According to HSE12s, a neutral Bᵢ center in hexagonal Ag1 Cu1 Ga1 [P6̄m2] (36-atom supercell) has a density of states within about 0.4 eV of the Fermi energy of 0.237 states/eV per atom.
At the rev-vdW-DF2 level, an Au_As center (6-fold site) in alpha-arsenic tritelluride [C2/m] (substitution level 1/12) shows a ΔE_sub of 0.51 eV.
At the DD-RSH-CAM level, a neutral O vacancy (site 2 of 4) in Ba2SrTi3O9 [Cmm2] (30-atom cell) (remark: doubtful: the moment doesn't fit the electron count, so bands are partly filled on this k-mesh) shows a calculated largest gap near EF of 2.879 eV, a calculated gap between the highest occupied and lowest unoccupied levels of 0.000 eV, a total spin magnetic moment of the cell of 1.25 μ_B and a largest on-site spin moment of 0.155 μ_B.
At the PET-OMat-S (machine-learned potential) level, monoclinic Ni1 O4 Pt1 [P2/m] (remark: doubtful: it includes the strain energy of another functional's geometry) shows a NiO₂–PtO₂ mixing energy (P3̄m1 endmembers as reference) of 2.726 meV atom⁻¹.